Calculated properties

compound	symmetry	system	theory	remark	σ/σ_bulk (same constant τ)
Ag	Fm3̄m	free-standing [111] NW (diameter 1.31 nm), 55 atoms per repeat, 300 K, current along the wire	RPBE on rescaled r²SCAN geometries	not checked against measurements	0.294